Crystal & System & Method & Remark & Trap energy E_T − E_V for the +5/+4 transition, with respect to the a-InGaZnO4 valence band [eV] & Trap energy E_T − E_V for the +4/0 transition, with respect to the a-InGaZnO4 valence band [eV] \\
\hline
an O vacancy with added N near the interface of amorphous SiO2 on amorphous InGaZnO4 & 2.2 Å into the amorphous InGaZnO4 from interface 2 & HISS & one site in one model; the passivant doesn't stay bonded at the defect; includes a wider rearrangement of the stack; an unsure charge correction; the same calculation in HSE06 missed its lab check & 2.06 & 2.38 \\